LiNbCl6 (space group R-3), -2.4% uniaxial strain along [0001], other dimensions held; PET-OMat-S (machine-learned potential); total energy per atom referenced to zero strain 1.398 meV per atom; uniaxial stress σ (positive in tension) -0.755 GPa
WMoCuAl5 (space group P4/mmm), -1.6% biaxial strain in the (001) plane; DFT-LDA; total energy per atom referenced to zero strain 9.516 meV per atom; ⟨σ∥⟩ (tension positive) -7.005 GPa
LiInO2 (space group I41/amd), -1% uniaxial strain along [001]; DFT-LDA; total energy per atom referenced to zero strain 0.308 meV per atom; uniaxial stress σ (positive in tension) -0.668 GPa
carbon (C), 2D sheet, +3% uniaxial strain along a shortest lattice vector; GFN1-xTB (tight binding); total energy per atom referenced to zero strain 24.14 meV per atom; in-plane uniaxial stress (+ tensile, − compressive) 9.682 N/m
AlInAsSb (space group Pmm2, #25), +3.6% uniaxial strain along [001]; PBE+D3(BJ); total energy per atom referenced to zero strain 5.586 meV per atom; uniaxial stress σ (positive in tension) 1.887 GPa
NiCaGeH (space group P4/nmm, #129), -0.5% biaxial strain in the (100) plane; PET-OMat-S (machine-learned potential); total energy per atom referenced to zero strain 0.282 meV per atom; ⟨σ∥⟩ (tension positive) -0.562 GPa
ThRu2 (space group Fd-3m), -1% biaxial strain in the (001) plane; CHGNet 0.3.0 (machine-learned potential); total energy per atom referenced to zero strain 0.021 meV per atom; ⟨σ∥⟩ (tension positive) 0.002 GPa
AlTi6SiC4 (space group P-6m2, #187), +1% biaxial strain in the (0001) plane; r2SCAN+D3(BJ)-ATM; total energy per atom referenced to zero strain 3.117 meV per atom; ⟨σ∥⟩ (tension positive) 4.141 GPa
ZnMgO2 (space group R3m, #160), -0.75% biaxial strain in the (10-10) plane; DFT (PBEsol); total energy per atom referenced to zero strain 0.869 meV per atom; ⟨σ∥⟩ (tension positive) -1.426 GPa
defect chalcopyrite zinc selenogallate, +1% biaxial strain in the (001) plane; PET-OMat-S (machine-learned potential); total energy per atom referenced to zero strain 0.843 meV per atom; ⟨σ∥⟩ (tension positive) 0.532 GPa
PtNi (space group P-6m2, #187), +2.4% uniaxial strain along [0001]; r2SCAN meta-GGA (remark: doubtful); total energy per atom referenced to zero strain 6.801 meV per atom
Zr2GeSiO8 (space group I-4, #82), +1.6% uniaxial strain along [100]; rigid-ion Morse (force field); total energy per atom referenced to zero strain 3.047 meV per atom; uniaxial stress σ (positive in tension) 5.980 GPa
BST 50/50 (BaSrTi2O6) (space group Amm2, #38), +1.5% uniaxial strain along [010]; rigid-ion Morse (force field) (remark: doubtful); total energy per atom referenced to zero strain 1.164 meV per atom; uniaxial stress σ (positive in tension) 1.988 GPa
Al2GaScO6 (space group R3, #146), +1.5% biaxial strain in the (0001) plane; DFT (PBEsol); total energy per atom referenced to zero strain 5.870 meV per atom; ⟨σ∥⟩ (tension positive) 6.430 GPa
fluorite-type cobalt disilicide (space group Fm-3m, #225), +2% uniaxial strain along [111], other dimensions held; GFN1-xTB (tight binding); total energy per atom referenced to zero strain 4.048 meV per atom; uniaxial stress σ (positive in tension) 4.434 GPa
Hf2ZrS6 (space group R-3), +2% biaxial strain in the (0001) plane, other dimensions held; vdW-DF-cx; total energy per atom referenced to zero strain 9.217 meV per atom; ⟨σ∥⟩ (tension positive) 3.292 GPa
silicon(IV) oxide (SiO2) (space group P212121, #19), +1.5% biaxial strain in the (100) plane; DFT (PBE); total energy per atom referenced to zero strain 1.105 meV per atom; ⟨σ∥⟩ (tension positive) 0.860 GPa
Ge2SSe, sheet, +4% biaxial strain in its plane; DFT-LDA; total energy per atom referenced to zero strain 24.41 meV per atom; mean in-plane stress (σxx + σyy)/2 (negative in compression) 2.280 N/m
MgZn3O4 (space group P-4m2), +4.5% uniaxial strain along [110]; PBE0+D3(BJ) (remark: doubtful: it includes the strain energy of another functional's geometry); total energy per atom referenced to zero strain 6.519 meV per atom
Ti2SnBa3O9 (space group P4/mmm, #123), +1% biaxial strain in the (100) plane; DFT (PBE); total energy per atom referenced to zero strain 2.467 meV per atom; ⟨σ∥⟩ (tension positive) 2.832 GPa
Co5Fe2 (space group I4/mmm, #139), -1.5% biaxial strain in the (001) plane; EAM (force field); total energy per atom referenced to zero strain 1.557 meV per atom; ⟨σ∥⟩ (tension positive) -1.786 GPa
indium gallium zinc oxide (InGaZnO4) (space group R3m, #160), +2.4% biaxial strain in the (0001) plane; SevenNet-l3i5 (machine-learned potential); total energy per atom referenced to zero strain 9.632 meV per atom; ⟨σ∥⟩ (tension positive) 5.018 GPa
Al5Ni3 (space group P4/mmm, #123), +1% biaxial strain in the (001) plane; DFT (PBEsol); total energy per atom referenced to zero strain 1.219 meV per atom; ⟨σ∥⟩ (tension positive) 1.015 GPa
Cd5S4Se (space group R3m, #160), +1.6% biaxial strain in the (10-10) plane; Stillinger-Weber (force field); total energy per atom referenced to zero strain 5.032 meV per atom; ⟨σ∥⟩ (tension positive) 1.951 GPa